DFT results

DFT-r2SCAN predicts that Sn substituting for Ge in ZrPdGe (space group Pnma) (1 in 8) has a substitution energy of 0.87 eV.
r²SCAN+rVV10 gives Pd substituting for Cu in stannite-type Cu2HgGeS4 (1 out of 8) a substitution energy of 1.09 eV.
DFT (LDA) gives Sb substituting for Ge in Sc4GeTe3 (space group Cmmm) (1 in 4) (remark: doubtful: it includes the strain energy of another functional's geometry) a substitution energy of -0.07 eV.
PET-OMAD-S (machine-learned potential) gives Mg substituting for Zn (next to 1 S and 3 Se) in Cd2Zn3SSe4 (space group C2) (1 out of 9) a substitution energy of -1.09 eV.